According to DFT (PBEsol), CaIn2As (space group P4/mmm, tetragonal) has a volume of 23.7 A^3/atom.

According to mBEEF, TiPdSi (space group P-62m) has a ΔEf of -0.86 eV/atom.

According to r2SCAN meta-GGA, MgCd3Se3Te (space group Pmm2) (+0.5% biaxial strain in the (001) plane) (remark: doubtful: the average over energy may be far from the value at the Fermi level itself, and can even change the other way) has a D(E) averaged from about 0.2 eV below to about 0.2 eV above EF of 0.107 states/eV per atom.

According to HSE06+D3, n-decane (C10H22) (1.5 GPa) has a d_max from H to its first coordination shell of 1.095 Å and a volume change of -9.895 %.

According to HSE06+D3(BJ), TiPt2Se3Te3 (space group P3m1) has a calculated E_gap of 0.00 eV.

According to PET-OMat-S (machine-learned potential), CsRb2Au3Sb2 (space group R-3m) has a bulk modulus B of 15 GPa.

At the PET-MAD-S 1.6 (machine-learned potential) level, Al4GeSb2Se (space group I-42m, tetragonal) (with the lattice vectors of Ga4GeSb2Se) shows a polycrystalline shear modulus in the Voigt-Reuss-Hill approximation of 30.80 GPa, an E_Hill of 78.12 GPa, an elastic tensor component C11 of 82.22 GPa, an elastic tensor component C12 of 43.17 GPa, an elastic tensor component C13 of 41.74 GPa and an elastic tensor component C33 of 87.44 GPa.

According to PBEsol+SOC, ZrHf2SeS5 (space group Cm, monoclinic) has a calculated E_gap of 0.75 eV.

At the TPSS level, TaCu5 (space group P4/mmm, tetragonal) shows a D(E) averaged from about 0.2 eV below to about 0.2 eV above EF of 0.503 states/eV per atom.

According to r2SCAN+rVV10, Y3As2 (space group R-3m, rhombohedral) has a volume of 27.7 A^3/atom.

At the SevenNet-0 (machine-learned potential) level, Nb8Ag (space group I4/mmm, tetragonal) shows a wavenumber of the lowest-lying optical phonon at the Brillouin zone centre (negative if imaginary) of 54.97 cm^-1.

At the HSE06 hybrid DFT level, Ga4TaNb3O16 (space group C2) shows a shortest center-to-vertex distance in the Nb coordination polyhedron of 1.878 Å and a d_max from Nb to its first coordination shell of 2.142 Å.

According to DFT-LDA, Ir3Co (space group C2/m, monoclinic) (parallel magnetic moments) has a maximum local spin moment of 0.770 μ_B.

At the PET-OMat-S (machine-learned potential) level, Ta4Nb7 (space group P-1) (at 3 GPa) shows a volume of 18.0 A^3/atom.

At the TASK level, Sr3AsClBr2 (space group P4/mmm, tetragonal) (+1% biaxial strain parallel to (001)) shows a hole effective mass mh* harmonically averaged over directions of 0.528 m0.

According to r2SCAN meta-GGA, Ti3Sn (space group Pm-3m, cubic) ((001) plane strained biaxially by +1.6%, remaining dimensions unchanged) has an average nearest-neighbour interatomic distance of 2.961 Å, a shortest center-to-vertex distance in the Ti coordination polyhedron of 2.961 Å and a d_max from Ti to its first coordination shell of 2.985 Å.